Computed values

## tetragonal TaWGe2Si2 (space group P4/mmm), Ge_W[0], 24-atom cell
v2-sregTM results
average DOS within approximately ±0.4 eV of the Fermi level: 0.312 states/eV per atom